{"compound": "CH2C(O)CHC(CH)O + O → CHC(O)CHC(CH)O + OH reaction with all species adsorbed on Ir(100)", "method": "harmonic transition-state theory on rev-vdW-DF2", "remark": "this method missed its lab check on barriers", "log10 of the forward rate constant in s⁻¹ (200 °C, per site at unit coverages)": 1.9, "log10 of the forward rate constant in s⁻¹ (300 °C, per site at unit coverages)": 3.9, "log10 of the forward rate constant in s⁻¹ (400 °C, per site at unit coverages)": 5.2, "log10 of the backward rate constant in s⁻¹ (300 °C, per site at unit coverages)": 2.4}
{"compound": "elementary step CHNH* + * → CH* + NH* on Al-terminated Ni2Al3(10-11)", "method": "harmonic transition-state theory on rev-vdW-DF2", "remark": "this method missed its lab check on barriers", "log10 of the forward rate constant in s⁻¹ (200 °C)": -0.6, "log10 of the forward rate constant in s⁻¹ (300 °C)": 2.0, "log10 of the forward rate constant in s⁻¹ (400 °C)": 3.8, "log10 of the backward rate constant in s⁻¹ (300 °C, per site at unit coverages)": -10.2}